Simulation summary

## LaSF in P-6m2
r2SCAN results
energy spacing of the two uppermost valence bands: 0.00 eV

## Fr2AgBiBr6 in Fm-3m
r2SCAN+rVV10 results
energy spacing of the two uppermost valence bands: 0.58 eV

## Li2AgCuS2 in Ibam
r2SCAN results
energy spacing of the two uppermost valence bands: 0.28 eV

## C14H12Br2O2 in C2/c
r2SCAN+rVV10 results
energy spacing of the two uppermost valence bands: 0.00 eV

## RbLi2SbI6 in R-3
r2SCAN+rVV10 results
energy spacing of the two uppermost valence bands: 0.34 eV

## La2(C3H2O6)3·6H2O in R32
r2SCAN+rVV10 results
energy spacing of the two uppermost valence bands: 0.00 eV

## ZnBr2·2H2O in Immm
r2SCAN+rVV10 results
energy spacing of the two uppermost valence bands: 0.00 eV

## KZnAsSe3 in P21/m
r2SCAN+rVV10 results
energy spacing of the two uppermost valence bands: 0.15 eV

## Ba2O(SO4) in C2/m
r2SCAN results
energy spacing of the two uppermost valence bands: 0.46 eV

## Pm3DyO6 in R-3
r2SCAN results
energy spacing of the two uppermost valence bands: 0.00 eV

## CsLiTlCl3 in P21/m
r2SCAN+rVV10 results
energy spacing of the two uppermost valence bands: 0.21 eV

## C13H21Cl2FN2Pd in P-1
r2SCAN+rVV10 results
energy spacing of the two uppermost valence bands: 0.05 eV

## BaAl4S7 in Pmn21
r2SCAN results
energy spacing of the two uppermost valence bands: 0.00 eV

## KGe2N3 in Cmc21
r2SCAN results
energy spacing of the two uppermost valence bands: 0.35 eV

## Cs2SiTeS2 in C2/m
r2SCAN+rVV10 results
energy spacing of the two uppermost valence bands: 0.03 eV

## NOCl in P21/c
r2SCAN+rVV10 results
energy spacing of the two uppermost valence bands: 0.00 eV

## BSeF in P3m1
r2SCAN+rVV10 results
energy spacing of the two uppermost valence bands: 0.00 eV

## ThP2S6 in P42/m
r2SCAN+rVV10 results
energy spacing of the two uppermost valence bands: 0.00 eV

## SrYCuTe3 in P21/m
r2SCAN+rVV10 results
energy spacing of the two uppermost valence bands: 0.14 eV

## GaSF in P3m1
r2SCAN+rVV10 results
energy spacing of the two uppermost valence bands: 0.00 eV

## K3LaO3 in Imma
r2SCAN results
energy spacing of the two uppermost valence bands: 0.00 eV

## Rb2GeTe3O12 in R-3m
r2SCAN results
energy spacing of the two uppermost valence bands: 0.07 eV

## YCo4Au3O12 in Im-3
r2SCAN+U results
energy spacing of the two uppermost valence bands: 0.27 eV

## Rb2MgCl4 in I4/mmm
r2SCAN+rVV10 results
energy spacing of the two uppermost valence bands: 0.00 eV